Computed values

At the transition-state theory on ωB97M-V//r2SCAN+rVV10 level, the reaction Ru(chd)(CO)3 → Ru(chd)(CO)2* + CO (Ru(chd)(CO)3 = tricarbonyl(1,3-cyclohexadiene)ruthenium) at a full inhibitor layer of acetic acid (bound by AcOH + OH* → C2H3O2* + H2O; 0.7 per nm²) on methylated amorphous SiO2 (a model of SiOCH), with 2.8 Si-CH3 and 1.4 OH per nm² (1.45 nm² cell, gas at 10 Pa) (remark: not checked against measurements; one patch of a glass that a learned potential made; the slab may have a lower form; with estimated vibrations) shows an Arrhenius-form activation energy for release of the gaseous product from the surface at 250 °C of 0.21 eV and a log10 k_des (k_des in s⁻¹) for the gaseous product at 250 °C of 12.6.
At the transition-state theory on ωB97M-V//r2SCAN+rVV10 level, the reaction N-H* + Si2Cl6 → N-Si(SiCl3)Cl2* + HCl on amorphous Si₃N₄, surface groups: 4.3 NH₂/nm² + 4.3 NH/nm² (1.16 nm² surface unit cell, gas-phase pressure of 10 Pa) (remark: not checked against measurements; its edge-sharing tetrahedra may be unusually reactive; one patch of a glass that a learned potential made; the adsorbed by-product has given its proton to another atom; the slab has a lower form) shows an Arrhenius-form activation energy for release of the gaseous product from the surface at 250 °C of 0.70 eV and a log10 k_des (k_des in s⁻¹) for the gaseous product at 250 °C of 9.8.